First-principles data

VW$_2$ (space group I4/mmm, tetragonal) (+1.5% [001]/[110] shear strain) was studied in GGA-PBEsol, where its density of states within about 0.2 eV of the Fermi energy equals 0.443 states/eV per atom, its mean Fermi velocity ⟨v$_F$⟩ equals 6.984 10⁵ m/s, its ΔE vs. the undeformed cell equals 1.149 meV/atom and its σ$_{shear}$ equals 1.583 GPa. CuSnAsTe (space group R3m, rhombohedral) was studied in DFT-LDA, where its density of states within about 0.2 eV of the Fermi energy equals 0.200 states/eV per atom and its mean Fermi velocity ⟨v$_F$⟩ equals 4.964 10⁵ m/s. Within r2SCAN-L, beta-AuSe (+0.5% uniaxial deformation along [001]) is found to have a density of states within about 0.2 eV of the Fermi energy of 0.060 states/eV per atom. Hf$_2$SiAs$_3$ (space group P-4m2, tetragonal) was studied in HSE, where its density of states within about 0.2 eV of the Fermi energy equals 0.225 states/eV per atom.